{"formula": "HCOOH on Cl-precovered Mo(110) (8.9 Cl/nm²)", "case": "A = 1.12 nm²", "xc": "optB88-vdW//rev-vdW-DF2", "remark": "the same calculation in rev-vdW-DF2 missed its lab check on clean surfaces", "adsorption energy (negative if bound) [eV]": -0.32}